First-principles data

crystal & system & functional & force on the CuCl group directed back towards the surface at 16.34 fs [eV/Å] & force on the CuCl group directed back towards the surface at 33.98 fs [eV/Å] & force on the CuCl group directed back towards the surface at 51.83 fs [eV/Å] & force on the CuCl group directed back towards the surface at 71.16 fs [eV/Å] & force on the CuCl group directed back towards the surface at 91.88 fs [eV/Å] & force on the CuCl group directed back towards the surface at 114.77 fs [eV/Å] \\
\hline
initially bare Cu(110), then modified (added Cl: 8.4 per nm²) & recoil ejection of CuCl from the surface, kick along the outward normal to the group CuCl as a whole with ligands that it shared with its neighbours, which has 7 Cu-Cu, 1 Cu-Cl and 2 Cl-Cu bonds to the surface and whose Cu lies 1.82 Å below the highest atom, 0.72 nm² cell at 0 K, one trajectory after a recoil of 5.587 eV & r²SCAN molecular dynamics & 2.12 & 1.32 & 0.80 & 0.76 & 0.88 & 0.93 \\